Calculated properties

Formula & Symmetry & System & Method & Remark & Result \\
\hline
atomic P adsorbed on Mo/Si-terminated tetragonal MoSi2(110) & - & - & rev-vdW-DF2 & - & sum of net atomic Bader charges over the adsorbate -1.11 e; ΔΦ upon adsorption (1 adsorbate per 1.25 nm²) 0.19 eV; largest harmonic frequency of the adsorbed species 362 cm⁻¹ \\
surface reaction SiH2Cl2* → SiH2Cl* + Cl* on the (110) face of CsCl-type RuSi with mixed Ru–Si termination and 2.1 preadsorbed C(CH2)3 per nm² & - & 0.97 nm² cell, tmm: trimethylenemethane & RPBE//rev-vdW-DF2 & the barrier may be far too high, as the path may not begin at the reactant's lowest pose & reverse activation barrier from the separately adsorbed products 1.26 eV; ETS relative to the gas-phase reactant 0.61 eV; transition-state destabilization relative to the clean surface, both energies referenced to the gas (positive = less stable) 0.39 eV \\
alpha-Al2O3 & R-3c & Ga on Al's site next to a vacancy of Al, charge -2, spin 1/2, about C1 symmetry, nucleus: O with 3 Al at 1.77 to 1.85 Å, 2.71 Å from the atom with the most spin & r2SCAN on HSE06 geometries & - & quadrupolar coupling constant χ of oxygen-17 3.77 MHz; spin density integrated over the atom's Voronoi cell 0.033 electrons \\
Si–N bond cleavage in the silicon nitride cluster model Si(NH2)2(OH)-NH2 by two HF molecules in aqueous solution & - & 3 extra explicit H2O, [preassociated etchant] = 1 M, associative mechanism & ωB97M-V/SMD//B3LYP-D4 & this method missed its lab check; ωB97M-V's Si-N barriers are far below those from measured etch rates & activation free energy at 25 °C (largest rise from the reactants or any earlier minimum) 47.6 kJ mol⁻¹; log10 of the Eyring rate constant per bond (s⁻¹) at 25 °C and 1 M preassociated etchant 4.5 \\
InF3(01-12) surface & - & reaction In* + 3 F* + 2 CF3COOH(g) → In vacancy + InF(CF3COO)2(g) + 2 HF(g) at a top In atom (originally bonded to 6 F), simulation cell with a 1.17 nm² cross-section parallel to the surface & r2SCAN+rVV10 & this method missed its lab check on which materials etch & ΔE_rxn per atom removed (overall reaction) 4.09 eV \\
rutile SnO2 & P42/mnm & Al on Sn's site next to Al on Sn's site, charge 0, spin 1, about C1 symmetry, nucleus: Sn with 6 O at 2.06 to 2.10 Å, 3.54 Å from the atom with the most spin & r2SCAN on HSE06 geometries & the isotropic part lacks core polarization & isotropic ¹¹⁹Sn hyperfine coupling constant A_iso 28.4 MHz; anisotropic ¹¹⁹Sn hyperfine coupling constant b (A∥ = a + 2b) -0.40 MHz \\
cubic yttrium oxide & Ia-3 & F_O, total spin moment of 1 μB in the 0 charge state and 0 μB in the -1 charge state, with a metastable structure in the -1 charge state & HSE06 hybrid DFT & the host itself traps this carrier about as well & (0/−1) level relative to the valence band maximum 5.52 eV; (0/−1) level's depth below the conduction band minimum 0.14 eV \\
Ni(tmeda)Cl2* + AlH(CH3)2* → Ni(tmeda)Cl* + AlH(CH3)2Cl* on Ni2Al3(10-11) (Al-terminated) & - & tmeda: tetramethylethylenediamine & rev-vdW-DF2 & this method puts whole depositions too far uphill & reaction energy for separately adsorbed reactants and products -0.45 eV \\
initial complex of MoH2Cl2 with AlH3 on the gas-phase ligand-exchange pathway to MoH3Cl + AlH2Cl & - & spin triplet & ωB97M-V//ωB97X-D3(BJ) & not checked against measurements & enthalpy change from the free reactants at 298 K -130.1 kJ mol⁻¹ \\
Mn at the Σ5 (001) twist grain boundary in fcc Cu & - & substituting for Cu, 1.56 solute atoms per nm² & PBEsol + Landauer transport & the same calculation in r2SCAN missed its lab check on pure metals' clean boundaries; what a magnetic solute adds depends strongly on the functional; may not be converged & added area-specific resistance vs. the undoped boundary 0.058 fΩ m²; ASR (area-specific resistance) 0.219 fΩ m²; R̄ 19.5 %; Landauer conductance per unit area 0.8935 ×10¹⁵ S/m² \\
Si(110) capped by a monolayer of H, one on each topmost Si & - & etch step (*Si)(*SiH)2SiBr + Br(g) → (*SiH)2SiBr2 + *Si• (Br• breaking the Si-Si back bond), simulation cell with a 1.25 nm² cross-section parallel to the surface & r2SCAN+rVV10 & without the halogen atom's spin-orbit coupling & zero-point vibrational energy correction to the adsorption energy before reaction 0.01 eV; ZPVE correction to ΔE_rxn (product relative to separated reactants) 0.01 eV \\
monoclinic (P21/c) Hf0.5Zr0.5O2 with K on 6.25% of the cation sites and compensating vacancies on 4.69% of the O sites & - & stress-free, one quasi-random Hf15Zr15K2O61 cell & DFT-LDA & not checked against measurements & average ion-clamped dielectric constant ε∞ 4.96 \\
amorphous ternary oxide containing indium and gallium in a mole ratio of 2 to 1 & - & In atom (bonded to 6 O at 2.06 to 2.65 Å), defect-free, melt-quenched sample 8 & r2SCAN with semicore states & such values missed their lab check, which had only other elements; a learned potential made the glass; the sign means little, as η is near 1 & quadrupole coupling constant C_Q of ¹¹⁵In 246 MHz \\
B–O bond breaking by H2PO4⁻(aq) in the B(OH)F-OSi(OH)3 cluster model of borosilicate glass & - & with 3 extra explicit water molecules and 1 M etchant, via an associative route & LC-ωPBE-D3(BJ)/SMD//B3LYP-D4 & this method missed its lab check; the change with temperature is unreliable & decadic logarithm of the Eyring–Polanyi rate per bond in s⁻¹ at 80 °C with etchant at 1 mol dm⁻³ 6.0; decadic logarithm of the Eyring–Polanyi rate per bond in s⁻¹ at 160 °C with etchant at 1 mol dm⁻³ 7.2 \\
cleavage of the Si-N bond in Si(NH2)(OH)2-NH2 (Si3N4 cluster model) by aqueous HF in the presence of H3PO4 & - & 3 extra explicit H2O, [preassociated etchant] = 1 M, associative mechanism & LC-ωPBE-D3(BJ)/SMD//B3LYP-D4 & this method missed its lab check & G(reactant complex) − G(separated reactants) at 25 °C -12.2 kJ mol⁻¹; free energy of the Si–O bond-forming transition state TS1 relative to the isolated reactants at 25 °C -2.5 kJ mol⁻¹; Gibbs free energy of the first intermediate (adduct) relative to the separated reactants at 25 °C -82.3 kJ mol⁻¹; relative Gibbs energy of TS2 at 25 °C (forming Si–F bond, 2 H transfers, separated reactants = 0) -34.9 kJ mol⁻¹; free energy of intermediate 2 (an adduct) with respect to the isolated reactants at 25 °C -104.8 kJ mol⁻¹; G(TS3, Si-O breaking) − ΣG(isolated reactants) at 25 °C -44.8 kJ mol⁻¹ \\
aqueous conversion of [In(C2H3O2)3(H2O)3] (octahedral, singlet, ligand bound by 3 carboxyl O) to [In(C2H3O2)3(H2O)2] (pentagonal bipyramidal, singlet, ligand bound by 5 carboxyl O) & - & balanced by liquid water; ligand, in any protonation state: acetate & LC-ωPBE-D3(BJ)/SMD//B3LYP-D4 with no outer waters & not checked against measurements & standard Gibbs free energy change at 25 °C -0.2 kJ mol⁻¹ \\